Relaxed structures from a DFT study of the Si-terminated fluorite CoSi2(111) / 7 atomic planes of N-terminated rock-salt TaN(111) / Si-terminated fluorite CoSi2(111) junction

They can include metastable forms and reference structures, such as a clean host or a free molecule. Learned potentials proposed many of the starting structures, and made any amorphous part.

One of the parted halves (36 Co, 52 N, 72 Si and 39 Ta atoms), relaxed in r2SCAN with the first 54 atoms held:
199
Lattice="11.2537 0 0 -5.6269 9.746 0 0 0 46" pbc="T T F"
Si 0.916 1.516 34.425
Si 4.667 1.516 34.425
Si 8.418 1.516 34.425
Si -0.96 4.765 34.425
Si 2.792 4.765 34.425
Si 6.543 4.765 34.425
Si -2.835 8.014 34.425
Si 0.916 8.014 34.425
Si 4.667 8.014 34.425
Co 2.792 0.433 35.197
Co 6.543 0.433 35.197
Co 10.294 0.433 35.197
Co 0.916 3.682 35.197
Co 4.667 3.682 35.197
Co 8.418 3.682 35.197
Co -0.96 6.931 35.197
Co 2.792 6.931 35.197
Co 6.543 6.931 35.197
Si -0.96 2.599 35.969
Si 2.792 2.599 35.969
Si 6.543 2.599 35.969
Si -2.835 5.848 35.969
Si 0.916 5.848 35.969
Si 4.667 5.848 35.969
Si -4.711 9.096 35.969
Si -0.96 9.096 35.969
Si 2.792 9.096 35.969
Si 2.792 0.433 37.499
Si 6.543 0.433 37.499
Si 10.294 0.433 37.499
Si 0.916 3.682 37.499
Si 4.667 3.682 37.499
Si 8.418 3.682 37.499
Si -0.96 6.931 37.499
Si 2.792 6.931 37.499
Si 6.543 6.931 37.499
Co -0.96 2.599 38.271
Co 2.792 2.599 38.271
Co 6.543 2.599 38.271
Co -2.835 5.848 38.271
Co 0.916 5.848 38.271
Co 4.667 5.848 38.271
Co -4.711 9.096 38.271
Co -0.96 9.096 38.271
Co 2.792 9.096 38.271
Si 0.916 1.516 39.042
Si 4.667 1.516 39.042
Si 8.418 1.516 39.042
Si -0.96 4.765 39.042
Si 2.792 4.765 39.042
Si 6.543 4.765 39.042
Si -2.835 8.014 39.042
Si 0.916 8.014 39.042
Si 4.667 8.014 39.042
Ta 2.827 2.465 17.708
Ta 7.948 3.959 17.808
Ta 1.008 8.512 17.826
N 0.987 2.062 18.079
N 3.232 4.21 18.336
N 2.283 7.18 18.349
N 4.345 9.399 18.315
N 4.083 1.216 18.437
N 9.241 2.728 18.402
N 6.223 3.457 18.442
N -2.815 5.739 18.375
N -3.68 8.705 18.409
N 7.073 0.504 18.494
N 0.205 5.002 18.512
N 5.385 6.486 18.485
N -0.671 7.983 18.498
Ta 0.489 0.268 18.71
Ta 5.78 1.726 19.327
Ta 2.021 5.38 19.344
Ta 7.141 7.019 19.253
Ta 4.037 7.65 19.306
Ta -1.02 6.153 19.381
Ta -0.329 3.154 19.548
Ta 8.874 1.068 19.63
Ta 4.915 4.746 19.63
Ta -2.008 9.222 19.681
N -0.304 1.075 20.324
N -2.506 7.389 20.633
N 3.431 6.106 20.693
N 5.824 8.181 20.738
N 2.381 0.713 20.842
N 7.474 2.229 20.835
N 4.598 2.988 20.766
N 1.407 3.805 20.817
N -1.464 4.567 20.792
N 6.642 5.234 20.821
N 2.818 8.987 20.812
N 5.293 0.106 20.867
N 0.536 6.706 20.886
Ta 0.926 1.929 21.815
Ta 5.207 6.466 21.824
Ta 9.354 2.816 21.884
Ta 3.272 4.314 21.953
Ta -2.984 5.904 21.99
Ta -0.884 7.994 22.007
Ta -3.616 8.695 22.01
Ta 4.447 9.729 21.975
Ta 7.045 0.495 22.091
Ta 4.122 1.466 22.082
Ta 6.272 3.383 22.108
Ta 2.178 7.447 22.104
Ta 0.271 5.029 22.165
N 2.647 2.498 23.148
N -1.23 6.112 23.097
N 4.059 7.769 23.144
N 0.61 0.271 23.201
N 8.855 1.083 23.24
N -0.29 3.212 23.236
N 5.002 4.826 23.228
N 6.938 6.97 23.189
N 0.936 8.452 23.25
N -2.012 9.367 23.25
N 8.007 4.091 23.261
N 1.929 5.609 23.275
N 5.662 1.766 23.373
Ta 7.468 2.133 24.41
Ta 1.511 3.775 24.378
Ta 3.581 5.859 24.502
Ta 5.771 8.229 24.513
Ta -0.202 9.651 24.453
Ta 2.376 0.733 24.712
Ta -0.753 1.624 24.7
Ta -1.662 4.738 24.721
Ta 6.51 5.229 24.676
N 1.038 1.994 25.452
N 9.251 2.876 25.456
N 3.22 4.208 25.531
N 0.138 4.972 25.522
N 5.328 6.582 25.485
N -3.786 8.746 25.502
N 7.063 0.482 25.614
N 6.235 3.524 25.563
N -2.969 5.866 25.595
N -0.758 7.996 25.644
N 4.546 9.557 25.551
N 4.015 1.171 25.662
N 2.481 7.157 26.125
Ta 4.504 2.955 26.269
Ta 0.508 6.615 26.401
Ta 2.834 9.103 26.366
Ta -2.477 7.583 26.53
Si 2.838 6.891 28.134
Si 2.812 0.434 28.447
Si 6.511 0.466 28.39
Si 10.358 0.49 28.405
Si 0.91 3.661 28.419
Si 8.43 3.665 28.476
Si -0.961 6.86 28.529
Si 6.506 6.933 28.46
Si 4.666 3.751 28.633
Co 2.811 9.118 28.828
Co 0.972 5.865 28.924
Co 2.8 2.597 29.036
Co -2.866 5.866 29.035
Co -0.965 9.063 29.043
Co -0.947 2.611 29.104
Co 6.528 2.595 29.058
Co 4.632 5.902 29.108
Co -4.683 9.1 29.052
Si 0.943 1.528 29.848
Si 8.414 1.514 29.819
Si -0.943 4.769 29.842
Si 0.97 8.021 29.794
Si 4.657 8.057 29.821
Si 4.657 1.491 29.859
Si 2.764 4.781 29.852
Si 6.544 4.794 29.858
Si -2.848 8.021 29.902
Si 0.93 5.862 31.317
Si 2.799 9.108 31.289
Si -0.949 2.607 31.381
Si 2.796 2.608 31.357
Si 6.551 2.606 31.362
Si -2.833 5.849 31.365
Si 4.665 5.869 31.381
Si -4.705 9.108 31.361
Si -0.945 9.094 31.357
Co 0.931 1.52 32.137
Co 4.674 1.514 32.128
Co 8.421 1.511 32.113
Co -0.945 4.786 32.122
Co 2.788 4.775 32.131
Co 6.546 4.772 32.137
Co -2.824 8.014 32.148
Co 0.942 8.023 32.092
Co 4.662 8.045 32.115
Si 2.804 0.435 32.894
Si 6.55 0.433 32.889
Si 10.298 0.45 32.893
Si 0.92 3.692 32.89
Si 4.668 3.684 32.898
Si 8.429 3.683 32.883
Si -0.935 6.945 32.894
Si 2.8 6.941 32.887
Si 6.538 6.943 32.888

One of the parted halves (36 Co, 52 N, 72 Si and 39 Ta atoms), relaxed in r2SCAN with the first 54 atoms held:
199
Lattice="11.2537 0 0 -5.6269 9.746 0 0 0 46" pbc="T T F"
Si 0.916 1.516 34.425
Si 4.667 1.516 34.425
Si 8.418 1.516 34.425
Si -0.96 4.765 34.425
Si 2.792 4.765 34.425
Si 6.543 4.765 34.425
Si -2.835 8.014 34.425
Si 0.916 8.014 34.425
Si 4.667 8.014 34.425
Co 2.792 0.433 35.197
Co 6.543 0.433 35.197
Co 10.294 0.433 35.197
Co 0.916 3.682 35.197
Co 4.667 3.682 35.197
Co 8.418 3.682 35.197
Co -0.96 6.931 35.197
Co 2.792 6.931 35.197
Co 6.543 6.931 35.197
Si -0.96 2.599 35.969
Si 2.792 2.599 35.969
Si 6.543 2.599 35.969
Si -2.835 5.848 35.969
Si 0.916 5.848 35.969
Si 4.667 5.848 35.969
Si -4.711 9.096 35.969
Si -0.96 9.096 35.969
Si 2.792 9.096 35.969
Si 2.792 0.433 37.499
Si 6.543 0.433 37.499
Si 10.294 0.433 37.499
Si 0.916 3.682 37.499
Si 4.667 3.682 37.499
Si 8.418 3.682 37.499
Si -0.96 6.931 37.499
Si 2.792 6.931 37.499
Si 6.543 6.931 37.499
Co -0.96 2.599 38.271
Co 2.792 2.599 38.271
Co 6.543 2.599 38.271
Co -2.835 5.848 38.271
Co 0.916 5.848 38.271
Co 4.667 5.848 38.271
Co -4.711 9.096 38.271
Co -0.96 9.096 38.271
Co 2.792 9.096 38.271
Si 0.916 1.516 39.042
Si 4.667 1.516 39.042
Si 8.418 1.516 39.042
Si -0.96 4.765 39.042
Si 2.792 4.765 39.042
Si 6.543 4.765 39.042
Si -2.835 8.014 39.042
Si 0.916 8.014 39.042
Si 4.667 8.014 39.042
N 1.182 1.928 18.378
N 9.333 2.698 18.373
N 6.258 3.438 18.436
N -2.842 5.69 18.431
N 4.547 9.399 18.41
N 7.182 0.375 18.54
N 4.178 1.166 18.45
N 3.305 4.23 18.458
N 0.256 4.967 18.474
N 5.422 6.439 18.481
N 2.397 7.164 18.494
N -0.596 7.917 18.465
N -3.668 8.697 18.488
Ta 2.903 2.467 19.142
Ta 8.044 3.897 19.159
Ta -1.114 6.107 19.224
Ta 4.136 7.697 19.194
Ta 0.666 0.286 19.265
Ta 5.062 4.713 19.275
Ta 1.114 8.381 19.349
Ta -1.938 9.182 19.26
Ta 8.986 1.028 19.375
Ta 5.99 1.628 19.481
Ta -0.185 3.114 19.548
Ta 1.88 5.369 19.473
Ta 7.195 6.988 19.605
N 7.671 2.341 20.635
N 1.68 3.564 20.641
N -2.221 7.437 20.625
N 2.385 0.619 20.719
N -0.657 1.165 20.696
N 4.528 2.897 20.682
N -1.533 4.544 20.661
N 6.626 5.107 20.749
N 5.789 8.18 20.718
N -0.302 9.659 20.738
N 3.64 5.937 20.761
N 0.676 6.732 20.763
N 2.822 8.874 20.759
Ta 0.977 1.951 21.821
Ta 9.436 2.675 21.797
Ta 7.119 0.549 21.966
Ta 0.402 4.882 21.991
Ta -2.957 5.83 21.96
Ta -3.587 8.529 21.99
Ta 4.227 1.247 22.062
Ta 6.246 3.232 22.064
Ta 3.227 4.09 22.078
Ta 5.253 6.515 22.056
Ta -0.783 7.707 22.084
Ta 4.518 9.212 22.116
Ta 2.44 7.155 22.178
N 0.978 8.441 23.041
N 8.997 0.985 23.136
N 2.733 2.256 23.142
N -1.122 5.984 23.067
N 0.652 0.171 23.179
N -0.207 3.126 23.218
N 8.014 3.927 23.154
N 5.023 4.703 23.185
N -1.897 9.168 23.166
N 1.931 5.509 23.338
N 7.061 6.831 23.254
N 5.731 1.64 23.386
N 3.94 7.727 23.498
Ta 7.529 2.012 24.371
Ta 1.674 3.631 24.362
Ta 5.831 8.049 24.409
Ta -0.09 9.548 24.41
Ta 3.721 5.859 24.455
Ta -1.449 4.517 24.601
Ta 2.443 0.59 24.692
Ta -0.664 1.422 24.709
Ta 6.681 5.092 24.692
N 1.116 1.851 25.429
N 9.305 2.71 25.371
N 7.171 0.35 25.53
N 6.327 3.377 25.541
N 3.309 4.049 25.493
N 0.242 4.796 25.537
N -2.791 5.665 25.519
N 5.467 6.333 25.515
N -3.665 8.611 25.516
N 4.104 1.02 25.611
N -0.61 7.827 25.574
N 4.645 9.459 25.639
Ta 4.573 2.822 26.237
N 2.561 7.034 26.196
Ta 0.611 6.452 26.408
Ta -2.372 7.4 26.368
Ta 2.914 8.996 26.37
Si 2.857 6.851 28.164
Si 6.523 0.45 28.396
Si 10.361 0.478 28.406
Si 0.907 3.654 28.41
Si 2.802 0.432 28.468
Si 8.437 3.663 28.464
Si -0.956 6.885 28.508
Si 6.518 6.943 28.453
Si 4.67 3.748 28.593
Co 2.821 9.096 28.824
Co 0.965 5.851 28.929
Co 2.804 2.598 29.033
Co 6.538 2.586 29.041
Co -2.857 5.865 29.012
Co -0.948 2.604 29.094
Co 4.653 5.89 29.13
Co -4.695 9.106 29.103
Co -0.961 9.075 29.063
Si 8.419 1.501 29.815
Si -0.944 4.77 29.834
Si 2.774 4.775 29.846
Si 6.555 4.784 29.848
Si 0.972 8.012 29.788
Si 4.662 8.045 29.829
Si 0.944 1.534 29.855
Si 4.664 1.501 29.862
Si -2.846 8.02 29.895
Si 0.93 5.858 31.318
Si 2.801 9.102 31.288
Si -0.949 2.606 31.375
Si 2.799 2.609 31.355
Si 6.554 2.603 31.352
Si -2.83 5.848 31.351
Si 4.672 5.863 31.391
Si -4.702 9.107 31.386
Si -0.945 9.097 31.364
Co 0.932 1.525 32.142
Co 4.677 1.518 32.13
Co 8.421 1.506 32.109
Co -0.947 4.783 32.118
Co 2.79 4.774 32.129
Co 6.555 4.766 32.134
Co -2.819 8.009 32.148
Co 0.942 8.021 32.09
Co 4.661 8.04 32.123
Si 2.807 0.435 32.892
Si 6.551 0.432 32.888
Si 10.299 0.449 32.893
Si 0.919 3.696 32.889
Si 4.672 3.686 32.897
Si 8.433 3.678 32.881
Si -0.933 6.94 32.895
Si 2.797 6.938 32.888
Si 6.542 6.936 32.888

One of the parted halves (36 Co and 72 Si atoms), relaxed in r2SCAN with the first 54 atoms held:
108
Lattice="11.2537 0 0 -5.6269 9.746 0 0 0 46" pbc="T T F"
Si -1.407 3.195 4.958
Si 2.345 3.195 4.958
Si 6.096 3.195 4.958
Si -3.282 6.443 4.958
Si 0.469 6.443 4.958
Si 4.22 6.443 4.958
Si -5.158 9.692 4.958
Si -1.407 9.692 4.958
Si 2.345 9.692 4.958
Co 0.469 2.112 5.73
Co 4.22 2.112 5.73
Co 7.971 2.112 5.73
Co -1.407 5.36 5.73
Co 2.345 5.36 5.73
Co 6.096 5.36 5.73
Co -3.282 8.609 5.73
Co 0.469 8.609 5.73
Co 4.22 8.609 5.73
Si 2.345 1.029 6.501
Si 6.096 1.029 6.501
Si 9.847 1.029 6.501
Si 0.469 4.277 6.501
Si 4.22 4.277 6.501
Si 7.971 4.277 6.501
Si -1.407 7.526 6.501
Si 2.345 7.526 6.501
Si 6.096 7.526 6.501
Si 0.469 2.112 8.032
Si 4.22 2.112 8.032
Si 7.971 2.112 8.032
Si -1.407 5.36 8.032
Si 2.345 5.36 8.032
Si 6.096 5.36 8.032
Si -3.282 8.609 8.032
Si 0.469 8.609 8.032
Si 4.22 8.609 8.032
Co 2.345 1.029 8.803
Co 6.096 1.029 8.803
Co 9.847 1.029 8.803
Co 0.469 4.277 8.803
Co 4.22 4.277 8.803
Co 7.971 4.277 8.803
Co -1.407 7.526 8.803
Co 2.345 7.526 8.803
Co 6.096 7.526 8.803
Si -1.407 3.195 9.575
Si 2.345 3.195 9.575
Si 6.096 3.195 9.575
Si -3.282 6.443 9.575
Si 0.469 6.443 9.575
Si 4.22 6.443 9.575
Si -5.158 9.692 9.575
Si -1.407 9.692 9.575
Si 2.345 9.692 9.575
Si 2.331 1.019 11.116
Si 6.083 1.019 11.116
Si 9.833 1.019 11.116
Si 0.455 4.268 11.116
Si 4.206 4.268 11.116
Si 7.957 4.268 11.116
Si -1.421 7.517 11.116
Si 2.33 7.516 11.116
Si 6.082 7.516 11.116
Co -1.42 3.186 11.869
Co 2.331 3.185 11.869
Co 6.082 3.185 11.869
Co -3.296 6.434 11.869
Co 0.455 6.434 11.869
Co 4.206 6.434 11.869
Co -5.172 9.683 11.868
Co -1.42 9.683 11.869
Co 2.331 9.682 11.869
Si 0.456 2.104 12.646
Si 4.208 2.104 12.647
Si 7.959 2.104 12.646
Si -1.419 5.352 12.647
Si 2.332 5.352 12.646
Si 6.083 5.352 12.646
Si -3.295 8.601 12.646
Si 0.456 8.601 12.647
Si 4.207 8.601 12.647
Si -1.421 3.185 14.172
Si 2.331 3.184 14.172
Si 6.081 3.185 14.172
Si -3.297 6.433 14.172
Si 0.455 6.434 14.171
Si 4.205 6.434 14.172
Si -5.173 9.682 14.171
Si -1.421 9.682 14.172
Si 2.33 9.682 14.172
Co 0.454 2.101 14.933
Co 4.205 2.101 14.934
Co 7.957 2.102 14.933
Co 2.33 5.349 14.933
Co 6.081 5.35 14.933
Co -1.421 5.35 14.933
Co -3.298 8.598 14.932
Co 0.454 8.599 14.933
Co 4.204 8.599 14.933
Si 2.33 1.018 15.591
Si 6.081 1.018 15.592
Si 9.832 1.018 15.591
Si 0.454 4.266 15.591
Si 4.206 4.267 15.591
Si 7.957 4.267 15.592
Si -1.422 7.516 15.591
Si 2.329 7.515 15.592
Si 6.08 7.515 15.591

One of the parted halves (36 Co, 52 N, 72 Si and 39 Ta atoms), relaxed in r2SCAN with the first 54 atoms held:
199
Lattice="11.2537 0 0 -5.6269 9.746 0 0 0 46" pbc="T T F"
Si -1.407 3.195 4.958
Si 2.345 3.195 4.958
Si 6.096 3.195 4.958
Si -3.282 6.443 4.958
Si 0.469 6.443 4.958
Si 4.22 6.443 4.958
Si -5.158 9.692 4.958
Si -1.407 9.692 4.958
Si 2.345 9.692 4.958
Co 0.469 2.112 5.73
Co 4.22 2.112 5.73
Co 7.971 2.112 5.73
Co -1.407 5.36 5.73
Co 2.345 5.36 5.73
Co 6.096 5.36 5.73
Co -3.282 8.609 5.73
Co 0.469 8.609 5.73
Co 4.22 8.609 5.73
Si 2.345 1.029 6.501
Si 6.096 1.029 6.501
Si 9.847 1.029 6.501
Si 0.469 4.277 6.501
Si 4.22 4.277 6.501
Si 7.971 4.277 6.501
Si -1.407 7.526 6.501
Si 2.345 7.526 6.501
Si 6.096 7.526 6.501
Si 0.469 2.112 8.032
Si 4.22 2.112 8.032
Si 7.971 2.112 8.032
Si -1.407 5.36 8.032
Si 2.345 5.36 8.032
Si 6.096 5.36 8.032
Si -3.282 8.609 8.032
Si 0.469 8.609 8.032
Si 4.22 8.609 8.032
Co 2.345 1.029 8.803
Co 6.096 1.029 8.803
Co 9.847 1.029 8.803
Co 0.469 4.277 8.803
Co 4.22 4.277 8.803
Co 7.971 4.277 8.803
Co -1.407 7.526 8.803
Co 2.345 7.526 8.803
Co 6.096 7.526 8.803
Si -1.407 3.195 9.575
Si 2.345 3.195 9.575
Si 6.096 3.195 9.575
Si -3.282 6.443 9.575
Si 0.469 6.443 9.575
Si 4.22 6.443 9.575
Si -5.158 9.692 9.575
Si -1.407 9.692 9.575
Si 2.345 9.692 9.575
Si 2.364 1.029 11.105
Si 6.091 1.011 11.109
Si 9.842 1.016 11.107
Si 0.474 4.287 11.11
Si 4.207 4.272 11.11
Si 7.963 4.263 11.098
Si -1.403 7.525 11.111
Si 2.337 7.523 11.101
Si 6.077 7.517 11.109
Co -1.401 3.182 11.861
Co 2.341 3.199 11.894
Co 6.074 3.176 11.859
Co -3.295 6.437 11.854
Co 4.188 6.434 11.886
Co 0.478 6.458 11.899
Co -5.149 9.687 11.851
Co -1.391 9.68 11.919
Co 2.339 9.671 11.885
Si 0.468 2.104 12.637
Si 7.96 2.098 12.612
Si 6.075 5.349 12.613
Si -1.405 5.362 12.598
Si -3.28 8.595 12.634
Si 4.217 8.599 12.634
Si 4.209 2.103 12.678
Si 2.329 5.36 12.698
Si 0.483 8.604 12.711
Si -1.402 3.172 14.127
Si 6.057 3.176 14.132
Si -3.305 6.445 14.125
Si -5.154 9.672 14.096
Si 2.337 3.208 14.164
Si 4.195 6.438 14.169
Si 0.488 6.472 14.193
Si -1.365 9.677 14.206
Si 2.357 9.688 14.174
Co 7.955 2.106 14.896
Co 6.049 5.342 14.894
Co -1.4 5.373 14.866
Co 4.262 8.614 14.941
Co 0.472 2.092 14.973
Co -3.285 8.572 14.954
Co 4.201 2.128 15.06
Co 2.31 5.364 15.138
Co 0.533 8.612 15.186
Si 7.961 4.294 15.345
Si 2.35 0.953 15.461
Si 9.823 1.039 15.517
Si 6.095 7.483 15.533
Si 6.11 1.076 15.601
Si 0.39 4.262 15.55
Si 4.234 4.28 15.626
Si -1.4 7.504 15.579
Si 2.492 7.534 15.779
Ta 0.581 0.193 17.498
Ta 2.997 2.285 17.581
Ta 2.075 5.427 17.602
Ta 0.867 8.655 17.651
Ta 8.005 3.981 17.819
N 2.43 7.397 17.804
N 3.389 4.144 18.21
N 1.127 1.914 18.278
N 7.121 0.568 18.407
N 9.365 2.734 18.388
N 0.329 4.967 18.36
N -3.712 8.756 18.43
N 4.164 1.146 18.519
N 6.245 3.476 18.484
N -2.773 5.737 18.464
N 5.406 6.496 18.534
N -0.691 7.934 18.511
N 4.555 9.478 18.464
Ta -4.076 7.066 19.324
Ta 5.887 1.777 19.358
Ta -0.9 6.11 19.352
Ta 4.158 7.732 19.426
Ta 8.927 1.091 19.518
Ta -0.15 3.096 19.504
Ta 4.917 4.781 19.634
Ta -2.025 9.193 19.681
N -0.546 1.387 20.607
N 3.435 6.032 20.577
N -2.44 7.344 20.642
N -1.389 4.51 20.742
N 7.538 2.154 20.761
N 4.616 2.993 20.81
N 6.613 5.184 20.822
N 5.792 8.139 20.799
N 2.842 8.944 20.795
N 5.303 0.051 20.876
N 2.447 0.675 20.909
N 1.429 3.645 20.897
N 0.464 6.691 20.916
Ta 1.078 1.811 21.812
Ta 9.349 2.755 21.82
Ta 5.24 6.418 21.915
Ta 4.476 9.656 21.947
Ta 3.236 4.323 21.976
Ta 0.323 4.982 22.042
Ta -2.965 5.854 21.983
Ta 2.324 7.186 22.003
Ta -0.876 7.929 22.035
Ta -3.644 8.624 22.021
Ta 7.028 0.437 22.095
Ta 4.189 1.39 22.101
Ta 6.351 3.289 22.087
N -1.208 6.031 23.099
N 0.963 8.404 23.129
N 0.606 0.207 23.244
N 8.919 1.024 23.187
N 2.69 2.438 23.16
N -0.244 3.148 23.193
N 8.018 4.023 23.245
N 5.057 4.722 23.243
N 7.03 6.893 23.249
N 4.062 7.757 23.192
N 1.829 5.563 23.302
N -1.983 9.325 23.274
N 5.701 1.775 23.406
Ta 7.537 2.048 24.386
Ta 1.6 3.75 24.412
Ta 3.556 5.822 24.437
Ta 5.736 8.092 24.42
Ta -0.123 9.682 24.391
Ta -1.581 4.557 24.641
Ta 2.431 0.67 24.725
Ta -0.656 1.499 24.724
Ta 6.513 5.143 24.669
N 9.313 2.749 25.426
N 1.091 1.956 25.452
N 5.37 6.472 25.487
N 7.122 0.432 25.615
N 6.304 3.435 25.626
N 3.237 4.16 25.593
N 0.147 4.851 25.562
N -2.893 5.678 25.607
N -0.729 7.973 25.646
N -3.775 8.725 25.576
N 4.62 9.487 25.595
N 4.056 1.124 25.7
N 2.489 7.15 25.792
Ta 0.625 6.648 25.984
Ta 4.551 2.909 26.202
Ta -2.48 7.455 26.19
Ta 2.864 8.986 26.181

One of the parted halves (36 Co, 52 N, 72 Si and 39 Ta atoms), relaxed in r2SCAN with the first 54 atoms held:
199
Lattice="11.2537 0 0 -5.6269 9.746 0 0 0 46" pbc="T T F"
Si -1.407 3.195 4.958
Si 2.345 3.195 4.958
Si 6.096 3.195 4.958
Si -3.282 6.443 4.958
Si 0.469 6.443 4.958
Si 4.22 6.443 4.958
Si -5.158 9.692 4.958
Si -1.407 9.692 4.958
Si 2.345 9.692 4.958
Co 0.469 2.112 5.73
Co 4.22 2.112 5.73
Co 7.971 2.112 5.73
Co -1.407 5.36 5.73
Co 2.345 5.36 5.73
Co 6.096 5.36 5.73
Co -3.282 8.609 5.73
Co 0.469 8.609 5.73
Co 4.22 8.609 5.73
Si 2.345 1.029 6.501
Si 6.096 1.029 6.501
Si 9.847 1.029 6.501
Si 0.469 4.277 6.501
Si 4.22 4.277 6.501
Si 7.971 4.277 6.501
Si -1.407 7.526 6.501
Si 2.345 7.526 6.501
Si 6.096 7.526 6.501
Si 0.469 2.112 8.032
Si 4.22 2.112 8.032
Si 7.971 2.112 8.032
Si -1.407 5.36 8.032
Si 2.345 5.36 8.032
Si 6.096 5.36 8.032
Si -3.282 8.609 8.032
Si 0.469 8.609 8.032
Si 4.22 8.609 8.032
Co 2.345 1.029 8.803
Co 6.096 1.029 8.803
Co 9.847 1.029 8.803
Co 0.469 4.277 8.803
Co 4.22 4.277 8.803
Co 7.971 4.277 8.803
Co -1.407 7.526 8.803
Co 2.345 7.526 8.803
Co 6.096 7.526 8.803
Si -1.407 3.195 9.575
Si 2.345 3.195 9.575
Si 6.096 3.195 9.575
Si -3.282 6.443 9.575
Si 0.469 6.443 9.575
Si 4.22 6.443 9.575
Si -5.158 9.692 9.575
Si -1.407 9.692 9.575
Si 2.345 9.692 9.575
Si 2.367 1.03 11.107
Si 6.088 1.012 11.109
Si 9.846 1.016 11.109
Si 0.475 4.285 11.113
Si 4.21 4.269 11.111
Si 7.963 4.262 11.1
Si -1.41 7.524 11.113
Si 2.334 7.519 11.105
Si 6.081 7.513 11.109
Co -5.141 9.686 11.845
Co -1.401 3.183 11.859
Co 2.345 3.198 11.896
Co 6.077 3.175 11.863
Co -3.299 6.433 11.861
Co 4.191 6.431 11.88
Co 0.469 6.456 11.893
Co -1.394 9.681 11.917
Co 2.339 9.674 11.877
Si 0.474 2.105 12.633
Si 7.961 2.098 12.616
Si 6.071 5.345 12.624
Si -1.409 5.361 12.606
Si -3.277 8.591 12.642
Si 4.22 8.597 12.617
Si 4.21 2.108 12.683
Si 2.329 5.359 12.691
Si 0.482 8.605 12.705
Si -1.395 3.17 14.124
Si 6.056 3.172 14.142
Si -3.316 6.439 14.137
Si -5.147 9.67 14.088
Si 2.356 3.221 14.184
Si 4.192 6.422 14.169
Si 0.475 6.47 14.184
Si -1.365 9.675 14.204
Si 2.361 9.691 14.165
Co 7.971 2.101 14.905
Co 6.027 5.328 14.909
Co -1.406 5.363 14.881
Co 4.267 8.613 14.903
Co 0.482 2.085 14.954
Co -3.289 8.566 14.97
Co 4.215 2.135 15.061
Co 2.299 5.374 15.095
Co 0.532 8.614 15.162
Si 7.942 4.288 15.342
Si 2.369 0.96 15.466
Si 9.849 1.031 15.504
Si 6.084 7.478 15.536
Si 6.117 1.073 15.607
Si 0.394 4.254 15.555
Si -1.395 7.503 15.589
Si 2.495 7.54 15.735
Si 4.223 4.284 15.839
Ta 0.766 0.182 17.489
Ta 3.152 2.211 17.545
Ta 2.167 5.427 17.52
Ta 0.918 8.646 17.627
N 2.478 7.382 17.716
Ta 8.212 3.899 17.786
N 3.717 4.187 17.752
N 1.289 1.885 18.313
N 9.544 2.576 18.345
N 0.475 4.883 18.343
N 7.287 0.512 18.388
N 4.368 1.056 18.411
N -2.636 5.722 18.359
N 5.605 6.473 18.408
N -3.561 8.718 18.435
N 4.712 9.438 18.432
N 6.481 3.424 18.452
N -0.619 7.905 18.507
Ta -3.933 6.924 19.195
Ta 9.027 0.918 19.32
Ta 6.076 1.797 19.538
Ta 0.009 3.156 19.467
Ta 5.11 4.719 19.46
Ta -0.788 6.005 19.472
Ta 4.314 7.667 19.475
Ta -1.84 9.235 19.453
N 3.547 5.879 20.303
N -1.452 4.351 20.542
N 4.557 2.96 20.59
N -0.485 1.425 20.744
N 6.765 5.206 20.738
N -2.325 7.371 20.689
N 5.929 8.011 20.733
N 7.814 2.024 20.769
N 0.669 6.692 20.822
N 3.001 8.943 20.755
N -0.155 9.69 20.788
N 2.6 0.557 20.883
N 1.523 3.578 20.85
Ta 3.316 4.278 21.709
Ta 2.51 7.044 21.716
Ta 1.319 1.707 21.81
Ta 9.457 2.789 21.846
Ta 5.29 6.268 21.837
Ta 7.146 0.308 21.906
Ta 6.396 3.283 21.892
Ta 0.227 4.894 21.917
Ta -2.622 5.582 21.872
Ta 4.334 1.351 21.999
Ta -0.663 7.882 22.035
Ta 4.847 9.437 21.958
Ta -3.664 8.579 22.071
N 2.863 2.538 23.115
N 2.082 5.413 23.14
N 4.112 7.641 23.15
N 9.045 0.863 23.165
N -0.169 3.114 23.227
N 8.157 3.873 23.232
N 4.986 4.651 23.161
N 7.142 6.652 23.162
N 1.212 8.335 23.166
N 0.877 0.304 23.288
N 6.116 1.511 23.28
N -1 5.977 23.265
N -1.787 9.374 23.252
Ta 4.691 2.89 24.298
Ta -2.249 7.41 24.295
Ta 5.993 8.172 24.324
Ta 0.659 6.708 24.484
Ta -0.533 1.33 24.58
Ta 7.639 2.182 24.623
Ta 1.654 3.602 24.601
Ta 2.906 8.871 24.649
Ta 2.458 0.502 24.722
Ta -1.384 4.397 24.746
Ta 6.863 5.238 24.688
Ta 3.773 5.873 24.676
Ta -0.207 9.707 24.722
N 6.399 3.417 25.413
N 3.341 4.15 25.422
N 0.376 4.889 25.431
N 5.479 6.393 25.424
N 2.456 7.12 25.43
N 4.614 9.365 25.426
N 7.28 0.382 25.468
N 4.172 1.199 25.495
N 1.199 1.927 25.472
N 9.426 2.605 25.47
N -2.698 5.607 25.515
N -0.497 7.92 25.47
N -3.61 8.578 25.489
